crystal	system	method	remark	quadrupole coupling C_Q of ⁷¹Ga [MHz]	field-gradient asymmetry η
amorphous-phase InGaZnO4	Ga atom (bonded to 4 O; 2.42 Å from the defect) at interstitial H (charge +1; as a hydroxyl; nearest metals Zn at 2.3 Å, Ga at 2.4 Å, Zn at 2.8 Å, In at 3.0 Å and Ga at 3.1 Å)	DFT-r2SCAN	such values missed their lab check; a learned potential made the glass; the structure isn't a minimum in HSE06; includes a lasting rearrangement of the glass	-2.1	0.41